Computed values

- rhombohedral Sc₈CSe₄S₃ [No. 166]: r2SCAN product of resistivity and electron mean free path along the least favourable axis 38.4 ×10⁻¹⁶ Ω m²
- tetragonal La₂TiIr₄Ge₃ [No. 115]: r2SCAN product of resistivity and electron mean free path along the least favourable axis 58.1 ×10⁻¹⁶ Ω m²
- tetragonal MgIn₈Sn₂ [No. 123]: r2SCAN product of resistivity and electron mean free path along the least favourable axis 14.8 ×10⁻¹⁶ Ω m²
- Fe3GaGe2 [P6/mmm]: r2SCAN product of resistivity and electron mean free path along the least favourable axis 31.8 ×10⁻¹⁶ Ω m²